Compound  Functional  Remark  Maximum stable defect charge q_max [e]  Minimum stable charge state [e]
F_Se in free-standing monolayer 2H-MoSe2  HSE06  a charge is only barely stable  1  -1